[HSE06 hybrid DFT] Ba-Y-Pt compound BaYPt2 (P4/mmm, No. 123), (110) face, 10.1-Å-thick slab (remark: doubtful): electronic DOS in a window of about ±0.2 eV centered on the Fermi energy = 0.423 states/eV per atom
[DFT-LDA] Hf2Zr3SSe9 (Cm) (remark: doubtful: it includes the strain energy of another functional's geometry): formation energy referenced to the Cm phases of Hf5SSe9 and Zr5SSe9 = -0.890 meV/atom